DFT results

Compound	System	Theory	Remark	Result
bixbyite In2O3(111) hydroxylated to 3.4 bridging OH groups per nm²	band of the O-H stretch of OH bonded to three In (one mode per cell) at the reacting site before the step O-H* + MoO2Cl2 → O-MoO2Cl* + HCl, lateral cell size 1.8 nm²	DFT-PBEsol	not checked against measurements	IR band intensity per simulation cell (electric field along the surface normal) 17 km/mol
Zn(iPr-amd)(C2H5) adsorbed on Co(0001)	iPr-amd: N,N'-diisopropylacetamidinate	r²SCAN+rVV10//rev-vdW-DF2	the same calculation in rev-vdW-DF2 missed its lab check on binding energies	G_ads (harmonic), 10 Pa, 200 °C -1.02 eV; G_ads (harmonic), 10 Pa, 300 °C -0.68 eV; G_ads (harmonic), 10 Pa, 400 °C -0.34 eV
RuO(dmpd) adsorbed on Ru(10-11)	dmpd: 2,4-dimethylpentadienyl	r²SCAN+rVV10//rev-vdW-DF2	the same calculation in rev-vdW-DF2 missed its lab check	ΔE_form (ref. Ru(s), CH4(g), H2O(g), H2(g)) 4.79 eV
amorphous mixed oxide of indium, gallium and zinc in the atomic proportions 2:3:1	In atom (bonded to 5 O; 3.52 Å from the defect) at an O vacancy holding one H (charge +1; as H on metal; the missing O was bonded to 2 In and 1 Ga; nearest metals Ga at 1.7 Å, In at 2.1 Å, In at 3.3 Å, In at 3.5 Å and Ga at 3.6 Å)	DFT-r2SCAN	not checked against measurements; a learned potential made the glass; without the cell's charged background, about 0.2 eV higher per unit of positive charge; with the core hole its sign may differ	In 1s binding energy shift in the initial-state approximation, relative to the In mean in the pristine film 0.17 eV; In 1s binding energy shift in the initial-state approximation, relative to the same atom without the defect 0.11 eV
layered hexagonal (held flat) AlN with Ca on 8.33% of the cation sites and Si on 8.33% of the cation sites	clamped to the wurtzite phase's (0001) plane at -2% biaxial strain, one quasi-random Al40Ca4Si4N48 cell	DFT (LDA)	not checked against measurements	lattice parameter a 3.061 Å; unit-cell parameter c 4.561 Å
dicobalt hexacarbonyl tert-butylacetylene adsorbed on bare Ir(111)	coverage 0.63 per nm², reacted: split into Co2C10H9O4 (on Ir), 2 × CO (on Ir) and H (on Ir), 1 C-H and 2 Co-C bonds opened	rev-vdW-DF2	the same calculation in r2SCAN+rVV10 missed its lab check; other products may be lower	reactive chemisorption energy, gas-phase reference (negative = exothermic) -5.96 eV
the reaction Si3H8* + Cl* → SiH3SiH2SiH2* + HCl* on Si-terminated tetragonal WSi2(112)	-	optB88-vdW//rev-vdW-DF2	not checked against measurements	reaction energy E_rxn, non-interacting separate adsorbates 0.64 eV
Si(100)-(2×1), with one H on each dimer atom	C atom (in C6H15O3Si; bonded to 2 H, O and C; one of 3 alike) of the adsorbed product of the step Si-H* + Si(OEt)4 → Si-Si(OEt)3* + EtOH, coverage 0.85 per nm²	r²SCAN ΔSCF on r²SCAN+rVV10 geometries	its lab check passed, but had no case like this; the product may have lower forms	binding energy Eb of the carbon 1s level with respect to the vacuum level of the surface without adsorbates (calibrated to one measured line) 291.06 eV
tetragonal (P4mm) BaTiO3(001) sandwiched between short-circuited Ag(001) electrodes	16 cation planes thick, ending in TiO2 below and BaO above, fcc Ag strained to fit the film, abrupt single-domain model, polarized toward the top interface, at the interface that the polarization points toward	r²SCAN+rVV10	not checked against measurements	d(outermost film cations–first electrode plane) 3.26 Å; vertical buckling in the electrode's terminating layer at the interface 0.14 Å; Bader charge per unit area of the electrode half nearer the interface -1.41 e/nm²; mean O Bader charge (outermost O sites of the film) -1.25 e; maximum vertical offset Δz of the film's O from its outermost cations (positive toward the electrode) -0.14 Å
F_O in amorphous In-Ga-Zn-O (In:Ga:Zn = 2:1:1)	O site originally coordinated by two Zn (1.91, 1.95 Å) and two In (2.13, 2.14 Å), Fermi level at the CBM, relative to ½F2 and ½O2	DFT-HSE06	a learned potential made the glass; not checked against measurements; one site in one model; may include the glass's own relaxation	formation energy in charge state +1 -0.46 eV
amorphous Ga-Zn mixed oxide with a molar Ga-to-Zn ratio of 1:5	Zn atom (bonded to 4 O; 2.57 Å from the defect) at interstitial H (charge +1; as a hydroxyl; nearest metals Ga at 2.3 Å, Zn at 2.6 Å, Ga at 2.7 Å, Zn at 2.9 Å and Zn at 3.1 Å)	HSE06 on r²SCAN geometries	such values missed their lab check; a learned potential made the glass	⁶⁷Zn quadrupole coupling C_Q (eQV_zz/h) 19.7 MHz
amorphous mixed oxide of indium, gallium and zinc in the atomic proportions 2:1:2	O atom (bonded to 2 In, 1 Ga and 1 Zn at 2.01 to 2.26 Å), defect-free quenched configuration #4	r²SCAN with semicore states	such values missed their lab check; a learned potential made the glass	NQCC C_Q for ¹⁷O 2.39 MHz